First-principles data

According to r2SCAN+rVV10, a neutral Fe vacancy (site 2 of 4) in Fe7Ni [R-3m] (32-atom cell, Fe-rich) (remark: doubtful: it includes the strain energy of another functional's geometry) has a defect formation energy of 1.72 eV.

At the PET-OMat-S (machine-learned potential) level, neutral In$_{\mathrm{Al}}$ (site 4 of 9) in ordered In$_{0.1}$Al$_{0.9}$Sb [P1] (40-atom cell, from the pure elements) shows a defect formation energy of 0.15 eV.

According to DFT-r2SCAN, a neutral Li vacancy in LiCa2NTe [P4/mmm] (30-atom cell, from the pure elements) has a defect formation energy of 2.28 eV.

According to DFT-r2SCAN, a neutral Ag vacancy (site 2 of 2) in Ag2CuPTe4 [I-4] (32-atom cell, from the pure elements) has a defect formation energy of 0.43 eV.

At the PET-OMat-S (machine-learned potential) level, neutral Vac$_{\mathrm{Zr}}$ in GaPdRuZr [I$\bar{4}$m2] (32-atom cell, from the pure elements) shows a defect formation energy of 2.99 eV.

According to MACE-MPA-0 (machine-learned potential), neutral Vac$_{\mathrm{O}}$ (next to 1 Nb and 1 Sc) in Ba$_3$Nb$_2$O$_9$Sc [P$\bar{3}$m1] (30-atom cell, from the pure elements) has a defect formation energy of 6.32 eV.

At the DFT-PBEsol level, neutral Au$_{\mathrm{Zn}}$ (site 2 of 3) in AuNi$_4$Zn$_3$ [Pmma] (32-atom cell, from the pure elements) shows a defect formation energy of 0.68 eV.

According to DFT-PBEsol, a neutral Ga vacancy (next to 3 Ag and 9 Ga) in AgGa3Al [P63mc] (40-atom cell, from the pure elements) (remark: doubtful) has a defect formation energy of 0.54 eV.

At the MACE-MPA-0 (machine-learned potential) level, neutral Mo$_{\mathrm{Al}}$ (next to 6 Al, 2 Cu, 2 Mo and 2 W) in ordered W$_{0.5}$Mo$_{1.5}$CuAl$_5$ [Cmmm] (32-atom cell, from the pure elements) shows a defect formation energy of 0.94 eV.

According to r2SCAN+SOC, neutral Vac$_{\mathrm{Pd}}$ (3-fold site) in Pd$_4$Sb$_4$Sr$_3$ [Immm] (33-atom cell, from the pure elements) (remark: doubtful: it includes the strain energy of another functional's geometry) has a defect formation energy of 1.01 eV.

According to PET-OMat-S (machine-learned potential), neutral P$_{\mathrm{Ni}}$ (next to 2 Ge and 2 P) in GeLa$_2$Ni$_4$P$_3$ [P4mm] (30-atom cell, from the pure elements) has a defect formation energy of 1.74 eV.

According to BEEF-vdW, neutral Y$_{\mathrm{i}}$ in Ge$_6$Ir$_4$Y [I$\bar{4}$2m] (33-atom cell, from the pure elements) (remark: doubtful: it includes the strain energy of another functional's geometry) has a defect formation energy of 1.34 eV.

At the PET-MAD-S 1.6 (machine-learned potential) level, neutral Vac$_{\mathrm{Ti}}$ in ScTi$_3$ [P6$_3$/mmc] (24-atom cell, Ti-rich) shows a defect formation energy of 1.64 eV.

At the DFT-r2SCAN level, a neutral O interstitial in CsMnCl3 [Pm-3m] (30-atom cell, from the pure elements) shows a defect formation energy of 1.16 eV.

At the PET-OMat-S (machine-learned potential) level, neutral Vac$_{\mathrm{Hf}}$ in AlHfIr$_2$Sr [I$\bar{4}$m2] (25-atom cell, from the pure elements) shows a defect formation energy of 3.22 eV.

At the DFT-HSE06 level, neutral Si$_{\mathrm{Mo}}$ in C$_4$MoSiW$_2$ [P3m1] (32-atom cell, from the pure elements) (remark: doubtful: it includes the strain energy of another functional's geometry) shows a defect formation energy of -0.44 eV.

According to DFT-HSE06, a neutral S-on-Se antisite (site 3 of 3) in Zn2SSe [Pm] (24-atom cell, from the pure elements) (remark: doubtful: it includes the strain energy of another functional's geometry) has a defect formation energy of -0.22 eV.

According to DFT-HSE06, neutral Ni$_{\mathrm{Ti}}$ in NiSi$_4$Ti [C2/m] (36-atom cell, from the pure elements) (remark: doubtful: it includes the strain energy of another functional's geometry) has a defect formation energy of 1.99 eV.

At the SevenNet-l3i5 (machine-learned potential) level, neutral Vac$_{\mathrm{Mo}}$ in Mo$_4$YZr [F$\bar{4}$3m] (24-atom cell, from the pure elements) shows a defect formation energy of 2.01 eV.

According to r2SCAN+rVV10+SOC, neutral Vac$_{\mathrm{Ag}}$ (next to 8 Ag and 4 Al) in ordered Ag$_3$In$_{0.5}$Al$_{0.5}$ [P4/mmm] (32-atom cell, from the pure elements) has a defect formation energy of 0.84 eV.

At the SOGGA level, neutral Cd$_{\mathrm{i}}$ in ordered Cd$_{0.75}$Hg$_{0.25}$Se$_{0.75}$Te$_{0.25}$ [P3m1] (32-atom cell, from the pure elements) (remark: doubtful: it includes the strain energy of another functional's geometry) shows a defect formation energy of 0.54 eV.

At the SevenNet-l3i5 (machine-learned potential) level, neutral In$_{\mathrm{Sb}}$ (site 2 of 2) in ordered InAs$_{0.25}$Sb$_{0.75}$ [P$\bar{1}$] (32-atom cell, from the pure elements) (remark: doubtful) shows a defect formation energy of -0.39 eV.

According to BEEF-vdW, neutral H$_{\mathrm{i}}$ in Ba$_2$Bi$_2$Sn [P4/mbm] (30-atom cell, from the pure elements) (remark: doubtful: it includes the strain energy of another functional's geometry) has a defect formation energy of 0.34 eV.

At the DFT-PBEsol level, neutral He$_{\mathrm{i}}$ in PSe$_3$Te$_4$Y$_8$ [R$\bar{3}$m] (32-atom cell, from the pure elements) shows a defect formation energy of 1.73 eV.

At the DFT-r2SCAN level, neutral Ti$_{\mathrm{Cu}}$ in Al$_6$CuTi [P4/mmm] (32-atom cell, from the pure elements) shows a defect formation energy of -1.79 eV.

At the SG4 level, a neutral Zr vacancy (13-fold site) in Zr2Nb [P4/nmm] (24-atom cell, Nb-rich) (remark: doubtful: it includes the strain energy of another functional's geometry) shows a defect formation energy of 3.05 eV.

At the DFT-r2SCAN level, neutral Vac$_{\mathrm{Fe}}$ (next to 3 Fe, 1 Mn and 8 Ni) in Fe$_3$MnNi$_4$ [P2/m] (32-atom cell, from the pure elements) (remark: doubtful: it includes the strain energy of another functional's geometry) shows a defect formation energy of 1.78 eV.

At the DFT (LDA) level, neutral H$_{\mathrm{i}}$ in Co$_2$Si$_2$U [Fmmm] (30-atom cell, from the pure elements) (remark: doubtful: it includes the strain energy of another functional's geometry) shows a defect formation energy of 0.09 eV.

According to DFT-r2SCAN, neutral Rh$_{\mathrm{Cu}}$ (site 4 of 4) in Cu$_8$Pt$_2$Rh [C2/m] (33-atom cell, from the pure elements) has a defect formation energy of 0.34 eV.

At the PET-OMAD-S (machine-learned potential) level, neutral In$_{\mathrm{Ir}}$ in In$_4$Ir$_2$Y$_5$ [Pbam] (44-atom cell, from the pure elements) shows a defect formation energy of 0.99 eV.

According to OFR2, neutral Ga$_{\mathrm{i}}$ in Ga$_2$PdPt$_3$Y$_2$ [P3m1] (32-atom cell, from the pure elements) (remark: doubtful: it includes the strain energy of another functional's geometry) has a defect formation energy of -0.03 eV.

At the rMS-RPBEl level, neutral Vac$_{\mathrm{Fe}}$ in Ba$_3$Fe$_2$O$_9$Sc [P$\bar{3}$m1] (30-atom cell, from the pure elements) (remark: doubtful: it includes the strain energy of another functional's geometry) shows a defect formation energy of 6.79 eV.